First-principles data

When Ag5Sn [P-62m] (+2% biaxial strain in the (0001) plane) is calculated with HSE06, the density of states within about 0.2 eV of the Fermi energy is 0.289 states/eV per atom and the mean in-plane stress σ_∥ (positive = tensile) is 2.678 GPa.

We ran OFR2 on Pd3Cu intermetallic [No. 123] and found that its theoretical band gap E_g is 0.00 eV.

We ran PBEsol on MgTiO3 (magnesium titanate) [No. 155] (remark: doubtful) and found that its directionally averaged hole effective mass (harmonic mean) is 1.610 m0.

We ran LDA on TiHfPtSe6 (titanium hafnium platinum selenide) [No. 149] and found that its V/N is 21.7 A^3/atom.

We ran HSE06 on Tl2HgSiSe4 [No. 121] (under an applied pressure of 2 GPa) and found that its theoretical minimum direct band gap is 1.262 eV.

When MgGa2S2Te2 [No. 5] is calculated with PET-OMAD-S+D3(BJ) (machine-learned potential), the E_form is -0.68 eV per atom.

When Sc2GeSe [No. 194] is calculated with WC, the density of states within about 0.2 eV of the Fermi energy is 0.251 states/eV per atom.

We ran PBEsol on Li3As [Pm-3n] and found that its lowest zone-center optical phonon frequency (negative if imaginary) is 127.7 cm^-1 and its birefringence (n_e − n_o) is 0.000.